Computed values

crystal, space group, case, functional, mean interatomic distance between germanium and its 9 nearest neighbouring atoms [angstrom], mean interatomic distance between tin and its 9 nearest neighbouring atoms [angstrom]
Y₂SnGe, C2/m, 2/2 superlattice, r2SCAN, 3.031, 3.117